DFT results

Within r2SCAN+rVV10//rev-vdW-DF2, chd* → cyclo[CH2CHCHCHCHCH]* + H* on Mo(110) at a PF3 precoverage of 3.6 nm⁻² (1.12 nm² cell, chd: 1,3-cyclohexadiene) (remark: the same calculation in rev-vdW-DF2 missed its lab check on clean surfaces' barriers; any barrier to entering the layer is left out) is found to have an apparent activation energy relative to the gas-phase reactant of -2.86 eV.
the reaction CH3CH2I* → C2H5* + I* on Ir(111) precovered with 11.6 F per nm² (1.03 nm² cell) was studied in RPBE//rev-vdW-DF2 (remark: any barrier to entering the layer is left out), where its apparent activation energy relative to the gas-phase reactant equals -0.55 eV.
the reaction Ru(CH2CHCH2)2(cod)* → Ru(CH2CHCH2)(CH2CCH2)(cod)* + H* on Ru(0001) precovered with 7.5 CO per nm² (1.59 nm² cell, cod: 1,5-cyclooctadiene) was studied in optB88-vdW//rev-vdW-DF2 (remark: the same calculation in rev-vdW-DF2 missed its lab check on clean surfaces' barriers; any barrier to entering the layer is left out), where its apparent activation energy relative to the gas-phase reactant equals -1.07 eV.